Computed values

formula & space group & case & functional & remark & electron affinity [eV] \\
\hline
ordered In$_{0.2}$Ga$_{0.4}$Al$_{0.4}$N (110) & I4mm & 4.3 Å film & r2SCAN & - & 3.5 \\
ScAlO3 & - & (010) film, about 8 Å thick (on the ordered crystal's own axes), with Ga for the outermost Sc & SOGGA & - & 3.5 \\
KRhTe2 & P-3m1 & (10-10) surface, 14.1 Å film & r2SCAN & - & 3.6 \\
ordered Hf$_{0.6}$Zr$_{0.4}$S$_{0.2}$Se$_{1.8}$ & Cm & isolated sheet, 1 layer & HSE06+D3 & - & 4.9 \\
AlSr$_{2}$GeP (010) & P2$_{1}$/m & 12.7 Å film & PBEsol & - & 3.0 \\
NaSnBr3 & Cmc21 & sheet, 2 layers & HSE06 & - & 3.7 \\
barium palladium chloride (BaPdCl$_{4}$) & Pbcn & (010)-oriented surface, 18.6 Å film & HSE06 & - & 3.8 \\
ScKSeTe (11$\bar{2}$0) & R3m & 8.2 Å film & PBEsol & - & 3.1 \\
ordered Sn$_{0.5}$Ge$_{0.5}$O$_{2}$ (001) & C2/m & 7.4 Å film & HSE12 & - & 5.1 \\
copper tin chloride (Cu$_{2}$SnCl$_{6}$) & - & palladium substitutional on copper in a sheet, 1 in 8 & HSE06 & doubtful & 4.5 \\
barium calcium tungsten oxide (Ba$_{2}$CaWO$_{6}$) & C2/m & (010)-oriented surface, 5.9 Å film & HSE06 & - & 2.0 \\
Cs$_{2}$SiH$_{6}$ (110) & Fm$\bar{3}$m & 5.9 Å film & r2SCAN & - & 1.5 \\
AcTlSe2 & R-3m & (11-20) surface, 13.5 Å film & BEEF-vdW & - & 2.8 \\
wolframite-type VInO$_{4}$ (001) & - & 7.4 Å film & PBEsol & - & 4.9 \\
FeP4 & C2221 & (010) surface, 10.1 Å film & HSE06 & - & 3.7 \\
Na2Tl3Br5 & - & (100) film, about 13 Å thick (on the ordered crystal's own axes), with Cs for the outermost Tl & PBEsol & - & 1.6 \\
lithium copper oxide (Li$_{5}$CuO$_{4}$) & C2/m & (100)-oriented surface, 4.5 Å film & HSE06 & - & 3.9 \\
antifluorite Mg$_{2}$C (110) & - & 15.3 Å film & r2SCAN & - & 3.2 \\
ordered LiBr$_{0.5}$I$_{0.5}$ (110) & I$\bar{4}$2d & 10.7 Å film & HSEsol & - & 1.9 \\
scandium copper selenide (ScCuSe$_{2}$) & - & (110)-oriented film, about 11 Å thick (on the ordered crystal's own axes), with Te for the outermost Se & HSE06 & - & 4.1 \\
Ta2SnO6 & C2/m & (110) surface, 14.1 Å film & HSE06 & - & 2.4 \\
SnMgAt$_{4}$ & C2/m & isolated sheet, 1 layer & LDA & - & 3.7 \\
beryllium zinc telluride (BeZnTe$_{2}$) & Pna2$_{1}$ & (010)-oriented surface, 8.2 Å film & HSE06 & - & 2.9 \\
SnGe$_{4}$Si (010) & Cm & 4.1 Å film, hydrogen-capped & r2SCAN & - & 2.9 \\
CsPSSe2 & Immm & (110) surface, 17.0 Å film & LDA & - & 3.5 \\
CsKSiH6 & F-43m & (110) surface, 8.6 Å film & HSE06 & - & 1.8 \\
rubidium aluminum oxide (RbAlO$_{2}$) & I$\bar{4}$2d & (110)-oriented surface, 11.9 Å film & r2SCAN+D3(BJ)-ATM & - & 1.3 \\
ordered Hf$_{0.5}$Zr$_{0.5}$SSe & Pm & isolated sheet, 1 layer & optB88-vdW & doubtful & 5.3 \\
LiCaBi intermetallic & Pnma & (010)-oriented surface, 11.7 Å film & HSE06 & - & 2.6 \\
lithium magnesium titanium oxide (Li$_{2}$MgTiO$_{4}$) & I$\bar{4}$m2 & (100)-oriented surface, 4.0 Å film & HSEsol & - & 1.4 \\
nickel sulfide (NiS$_{2}$) & P2$_{1}$/c & isolated sheet, 4 layers & LDA & - & 5.0 \\
ordered Cd$_{0.2}$Hg$_{0.6}$Zn$_{0.2}$Te (11$\bar{2}$0) & R3m & 9.1 Å film & HSE06 & - & 3.9 \\